Calculated properties

formula & space group & case & method & remark & result \\
\hline
MgV$_{4}$S$_{8}$ & F-43m, cubic & Te atom occupying a S lattice site (Te$_{S}$) (4-fold site), 1/32 substitution & optPBE-vdW & doubtful: the moment doesn't fit the electron count, so bands are partly filled on this k-mesh & net spin moment of the cell 23.5 μB; largest spin moment on one atom 1.508 μB \\
MgCd$_{2}$Se$_{3}$ & Cm, monoclinic & P atom occupying a Se lattice site (PSe) (site 2 of 6), 1/12 substitution & mBEEF & doubtful: the moment doesn't fit the electron count, so bands are partly filled on this k-mesh & net spin moment of the cell 0.775 μB; largest spin moment on one atom 0.201 μB \\
BaAl4S7 & Pmn21 & As substituting for S (site 3 of 4), 1 in 14 & DFT-LDA & - & net spin moment of the cell 1 μB; largest spin moment on one atom 0.257 μB \\
CdZn2SSe2 & I-4m2 & P substituting for Se, 1 in 10 & DFT (PBEsol) & - & net spin moment of the cell 0.909 μB; largest spin moment on one atom 0.211 μB \\
Mn6Ga5 & P63/mmc & neutral Ga vacancy (next to 2 Ga and 6 Mn), 44-atom cell & r2SCAN+rVV10 & doubtful & net spin moment of the cell 83.08 μB \\
Cd$_{3}$ZnSn$_{2}$O$_{8}$ & Pm, monoclinic & neutral vacant Sn site (VSn) (site 2 of 2), 28-site supercell & r2SCAN meta-GGA & - & net spin moment of the cell 4 μB; largest spin moment on one atom 0.834 μB \\
InGaZnO$_{4}$ & R3m, rhombohedral & Re atom occupying a Ga lattice site (ReGa), 1/4 substitution & DFT (PBEsol) & - & net spin moment of the cell 3.906 μB \\
CsFeMo2O8 & P-3 & neutral Fe-on-Mo antisite, 36-atom cell & DFT (PBEsol) & not the ground state & net spin moment of the cell 17 μB; largest spin moment on one atom 3.760 μB \\
CsFeS$_{2}$O$_{8}$ & P-3, trigonal & N atom occupying an O lattice site (NO) (2-fold site), doped with 4.17% nitrogen & r2SCAN meta-GGA & not the ground state & net spin moment of the cell 14 μB; largest spin moment on one atom 4.116 μB \\
MgZnS$_{2}$ & P-4m2, tetragonal & Ga atom occupying a Mg lattice site (GaMg), 1/8 substitution & r2SCAN+D3(BJ)-ATM & - & net spin moment of the cell 0.980 μB; largest spin moment on one atom 0.268 μB \\
ZnAl2O4 spinel & Fd-3m & Ag substituting for Al, 1 in 8 & BEEF-vdW & doubtful: the moment doesn't fit the electron count, so bands are partly filled on this k-mesh & net spin moment of the cell 1.873 μB; largest spin moment on one atom 0.608 μB \\
CsAlC$_{2}$O$_{6}$ & R-3, rhombohedral & neutral native Al interstitial (Al$_{i}$), 40-site supercell & DFT (PBEsol) & - & net spin moment of the cell 1 μB; largest spin moment on one atom 0.341 μB \\
L12 VPd$_{3}$ & - & Rh atom occupying a vanadium lattice site (Rh$_{V}$), 1/8 substitution & optB88-vdW & doubtful & net spin moment of the cell 8.689 μB \\
Cs2SiF6 & Fm-3m & Sb substituting for Si, 1 in 4 & BEEF-vdW & - & net spin moment of the cell 0.999 μB; largest spin moment on one atom 0.292 μB \\
HgAl2S4 & I-4 & neutral Hg-on-S antisite, 35-atom cell & DFT (PBEsol) & - & net spin moment of the cell 2 μB; largest spin moment on one atom 0.165 μB \\
Ag2Cu2O3 & C222 & - & DFT-LDA & - & net spin moment of the cell 0.000 μB; largest spin moment on one atom 0.000 μB \\
In4Al3P3As4 & Cm & Pb substituting for In (site 3 of 4), 1 in 12 & DFT (PBEsol) & doubtful & net spin moment of the cell 0.230 μB; largest spin moment on one atom 0.027 μB \\
MgMn$_{2}$Rh$_{3}$ & P4/mmm, tetragonal & neutral Rh antisite on the Mn site (RhMn), 24-site supercell & HSE06 hybrid DFT & doubtful & net spin moment of the cell 34.28 μB \\
Na$_{3}$AsSe$_{3}$ & R3c, rhombohedral & Sn atom occupying an As lattice site (SnAs), 1/4 substitution & WC & doubtful: the moment doesn't fit the electron count, so bands are partly filled on this k-mesh & net spin moment of the cell 0.750 μB; largest spin moment on one atom 0.118 μB \\
zinc-blende GaN & - & Cr atom occupying a Ga lattice site (CrGa), 1/27 substitution & EV93 & - & net spin moment of the cell 2.931 μB; largest spin moment on one atom 2.652 μB \\
Ga$_{2}$Al$_{5}$P$_{7}$ & Imm2, orthorhombic & Ni atom occupying a Ga lattice site (NiGa), 1/4 substitution & r2SCAN+rVV10 & doubtful: the moment doesn't fit the electron count, so bands are partly filled on this k-mesh & net spin moment of the cell 1.667 μB; largest spin moment on one atom 0.920 μB \\
NiAl$_{2}$O$_{4}$ & I4$_{1}$/amd, tetragonal & Te atom occupying an Al lattice site (TeAl), 1/8 substitution & HSE12s & - & net spin moment of the cell 7 μB; largest spin moment on one atom 1.771 μB \\
NiZnGeO4 & Cmcm & F substituting for O (3-fold site), 12.5% F & OFR2 & not the ground state; doubtful: the moment doesn't fit the electron count, so bands are partly filled on this k-mesh & net spin moment of the cell 3.102 μB; largest spin moment on one atom 1.606 μB \\
SrMn$_{2}$F$_{6}$ & P-31m, trigonal & neutral Li at an interstitial site (Li$_{i}$), 27-site supercell & DFT (PBEsol) & doubtful: the moment doesn't fit the electron count, so bands are partly filled on this k-mesh & net spin moment of the cell 29.52 μB; largest spin moment on one atom 4.343 μB \\
Ga$_{8}$Se$_{3}$S$_{5}$ & P1, triclinic & neutral vacant Ga site (VGa) (site 1 of 8), 32-site supercell & rVV10 & doubtful: the moment doesn't fit the electron count, so bands are partly filled on this k-mesh & net spin moment of the cell 0.872 μB; largest spin moment on one atom 0.079 μB \\
KLaTi$_{2}$O$_{6}$ & Imm2, orthorhombic & Zr atom occupying a La lattice site (ZrLa), 1/4 substitution & DFT (PBEsol) & doubtful & net spin moment of the cell 0.198 μB; largest spin moment on one atom 0.021 μB \\
Lu2Si2O7 & C2/m & Ag substituting for Si, 1 in 6 & optB88-vdW & - & net spin moment of the cell 1 μB; largest spin moment on one atom 0.586 μB \\
rhombohedral LaAlO3 & R-3c & Pb substituting for Al, 12.5% Pb & vdW-DF-cx & - & net spin moment of the cell 1 μB; largest spin moment on one atom 0.273 μB \\
HfSn$_{2}$SiO$_{8}$ & I-4m2, tetragonal & Al atom occupying a Si lattice site (AlSi), 1/4 substitution & DFT (PBEsol) & - & net spin moment of the cell 0.980 μB; largest spin moment on one atom 0.089 μB \\
KNbP2O8 & C2/c & Ge substituting for P, 1 in 8 & DFT-LDA & - & net spin moment of the cell 1 μB \\
Cr$_{7}$Se$_{8}$ & C2/m, monoclinic & neutral vacant Se site (VSe) (site 2 of 3), 30-site supercell & HSE06 hybrid DFT & - & net spin moment of the cell 8.411 μB; largest spin moment on one atom 4.021 μB \\
ZrPtS3Te & P3m1 & V substituting for Pt, 1 in 4 & mTASK & - & net spin moment of the cell 0.999 μB; largest spin moment on one atom 1.918 μB \\